Measurements on Cs2SnCl6 (Fm-3m) find a = 10.37 Å (K2PtCl6 type (J1_1)). vacancy-ordered double perovskite cesium chlorostannate (Fm-3m) was studied in DFT (PBE), where its volumetric mass density equals 3.206 g/cc, its mean nearest-neighbour distance equals 2.772 Å, its lattice parameter along the a axis equals 10.73 Å and its mean distance between the Cl site and its first-shell neighbors equals 2.478 Å.